We ran PBEsol on Si: the Si(001) surface with 3 Ge added, structure c9204f and found that its E − E_start is 0.12 eV.